Calculated properties

At the DFT (r2SCAN) level, Yb$_{3}$OSF$_{5}$ in Pm shows a μ_0M_s of 0.26 T and a spin polarization of the density of states at the Fermi level of -98 %.
According to r2SCAN+rVV10, K$_{3}$Ag$_{2}$Cl$_{7}$ in I4/mmm has a closest Ag–Cl contact distance of 2.51 Å and a closest K–Cl contact distance of 3.06 Å.
According to DFT (r2SCAN), ZrTiPd$_{4}$ in Cmcm has a real part ε$_{1}$ of the complex permittivity for 633 nm light of 6.8 and an absorptive part ε$_{2}$ of the complex permittivity for 633 nm light of 20.
At the DFT (r2SCAN) level, Ir$_{4}$Au$_{2}$B$_{3}$ in Amm2 shows a heat of formation of -0.16 eV/atom.